monoclinic HfO2 (space group P21/c), oxygen-titanium pair (O_i–Ti_Hf), charge +1, spin 1/2, about C1 symmetry, nucleus: O with 1 O at 1.36 Å and 3 Hf at 2.17 to 2.75 Å, part of the defect and with the most spin; HSE06 (remark: the sign means little, as η is near 1); quadrupole coupling eQVzz/h of ¹⁷O 14.4 MHz; field-gradient asymmetry η 0.92
HfZrO4 (space group Pc), Ag on Hf's site, polar orthorhombic phase, Hf and Zr in alternate (001) planes, charge -2, spin 1/2, about C1 symmetry, nucleus: O with 1 Hf at 2.06 Å, 1 Zr at 2.06 Å and 1 Ag at 2.10 Å, 2.1 Å from the atom with the most spin; r2SCAN on HSE06 geometries; quadrupole coupling eQVzz/h of ¹⁷O -3.51 MHz; net spin on the atom (in its Voronoi cell) 0.134 electrons